Calculated properties

Q: What does rev-vdW-DF2 give for outward diffusion of O at the Al-terminated Al3Ta(110) surface (the most weakly bound atom of an adsorbed layer of 4.3 O atoms/nm² (3 per cell), with the others left on the surface, from its most stable site 2.15 to 5 Å deep to that up to 2.15 Å deep) (remark: not checked against measurements; not the effective barrier, as the route passes a lower minimum that would trap the atom)?
A: The ETS − EIS without zero-point energy is 0.38 eV.

Task: estimate the rev-vdW-DF2 result for hydrogen outdiffusion at the platinum (111) surface (2.1 H atoms/nm², from its most stable site 2.15 to 4.3 Å deep to that up to 2.15 Å deep) (remark: not checked against measurements; not the effective barrier, as the route passes a lower minimum that would trap the atom).
Answer: ETS − EIS without zero-point energy 0.07 eV

Task: estimate the rev-vdW-DF2 result for inward transport of F at the Si-terminated hexagonal MoSi2(10-11) surface (the most weakly bound atom of an adsorbed layer of 9.8 F atoms/nm² (7 per cell), with the others left on the surface, from its most stable site on the surface to that up to 2.15 Å deep) (remark: not checked against measurements; metastable, as a structure with a displaced host atom lies lower; a whole plane shifted sideways, so it may depend on the slab's size; the saddle leads to a state with another adatom moved; not the effective barrier, as the route passes a lower minimum that would trap the atom).
Answer: ETS − EIS without zero-point energy 3.90 eV

Q: What does r²SCAN+rVV10 on rescaled rev-vdW-DF2 geometries give for N migration toward the Al-terminated (110) face of Al3Ti from below (the most weakly bound atom of an adsorbed layer of 10.0 N atoms/nm² (7 per cell), with the others left on the surface, from its most stable site up to 2.15 Å deep to that on the surface) (remark: not checked against measurements; the layer reconstructs the surface, and other reconstructions may be lower; a whole plane shifted sideways, so it may depend on the slab's size; metastable, as a structure with a displaced host atom lies lower; the highest saddle may be that of a move along the surface; the saddle leads to a state with a displaced host atom; not the effective barrier, as the route passes a lower minimum that would trap the atom)?
A: The ETS − EIS without zero-point energy is 1.13 eV.